First-principles data

zincblende beryllium selenide (-2% biaxial strain in the (111) plane) was studied in GLLB-SC, where its CBM effective mass equals 0.35 m_0. ordered WSe1.25Te0.75 (P3m1) was studied in MACE-MPA-0 (machine-learned potential) (remark: doubtful: it includes the strain energy of another functional's geometry), where its formation energy equals -0.36 eV/atom. Within r²SCAN+rVV10, YPt2Ge2 (I4/mmm) is found to have a density of states N(E) averaged over approximately EF ± 0.2 eV of 0.491 states/eV per atom. double perovskite Ba2CdWO6 was studied in HSE06, where its calculated bandgap energy equals 4.63 eV. Ga2SbNAs2 (P3m1) was studied in vdW-DF2, where its formation energy equals 0.17 eV/atom. ordered Mg0.25Cd0.75Te (I-42m) (-1.5% biaxial strain in the (110) plane) was studied in PET-OMat-S (machine-learned potential), where its average volume per atom equals 35.3 Å^3/atom. Within MS1, Mg3CdHf4Co6 (Pm) is found to have a density of states N(E) averaged over approximately EF ± 0.4 eV of 0.793 states/eV per atom. C2H6Se6 (P21/c) was studied in r²SCAN+D3(BJ)-ATM, where its harmonic average of the effective mass of holes over crystal directions equals 2.137 m_0. TiAg6Al5 (Cmmm) (+0.5% biaxial strain in the (001) plane) was studied in SevenNet-0 (machine-learned potential), where its strain-induced change in total energy equals 0.188 meV per atom and its avg. in-plane stress (+ = tension) equals 0.346 GPa. Within vdW-DF2, PdSn3P4 (Amm2) (remark: doubtful: it includes the strain energy of another functional's geometry) is found to have a total-energy difference E − E(ordered I-42m) of 22.59 meV per atom. Within PBEsol, Mn5Au (Cmmm) is found to have an average volume per atom of 12.1 Å^3/atom. Within WC, MgCu2WN4 (I-42m) is found to have a formation energy of -0.30 eV/atom.